Computed values

When Br3 Ca1 Cd2 Sb1 (P4/mmm, #123) is calculated with mBEEF (remark: doubtful: the cell and its end members may not have kept one structure), the energy of mixing from Ca3SbBr3 and Cd3SbBr3 in the Pm-3m structure is -29.51 meV/atom.
We ran hybrid DFT (HSE06) on ordered ZnS0.25Te0.75 (P-43m, #215) and found that its computed band gap is 1.97 eV.
We ran PET-MAD-S 1.6 (machine-learned potential) on Ag4 Ca1 P2 (P42/mnm, #136) and found that its formation energy is -0.35 eV/atom.
We ran r2SCAN+D4 on a neutral V_O center (site 2 of 4) in Cd1 O7 Zn6 (C2, #5) (28-atom supercell) and found that its computed widest gap near the Fermi level is 1.752 eV and its computed gap between filled and empty levels is 1.752 eV.
When a (110)-oriented slab of La1 Mg8 (~14 Å thick ({100} of the parent cubic lattice)) is calculated with DFT (PBEsol), the density of states within about 0.2 eV of the Fermi level is 0.633 states/eV per atom.
We ran DFT (PBEsol) on a neutral Al-on-Co antisite (site 2 of 2) in TaCo6Al (P-6m2) (24-atom cell) and found that its density of states within about 0.4 eV of the Fermi level is 1.230 states/eV per atom, its spin polarisation near the Fermi level is -33.23 %, its net spin moment of the cell is 11.21 μB and its largest spin moment on one atom is 0.993 μB.
When the (11-20) surface of Ni2Ga2Al (P-3m1) (4.0 Å film) is calculated with hybrid DFT (HSE06), the work function is 4.65 eV.
When AuSbTe2 (Cmmm) is calculated with rev-vdW-DF2, the density of states within about 0.4 eV of the Fermi level is 0.504 states/eV per atom.
When C3 P1 Zr4 (P63/mmc, #194) is calculated with DFT (PBEsol), the density of states within about 0.4 eV of the Fermi level is 0.235 states/eV per atom.
When the (11-20) face of Co3 Ru1 (P-6m2, #187) (t_film = 5.1 Å) is calculated with HISS, the density of states within about 0.2 eV of the Fermi level is 0.216 states/eV per atom, the spin polarisation near the Fermi level is -9.95 % and the largest spin moment on one atom is 2.085 μB.
When a Li_Cd center (site 2 of 3) in Cd5 Hg1 S1 Se5 (R3, #146) (site fraction 1/10) is calculated with DFT (r2SCAN), the lattice constant a is 7.397 Å, the lattice constant c is 21.14 Å, the mean distance from the doped site to its 4 nearest neighbours is 2.532 Å and the change in volume per atom is -1.842 %.
When Co1 Ni3 Rh2 Zr2 (F222, #22) is calculated with DFT (PBEsol), the formation energy is -0.49 eV/atom.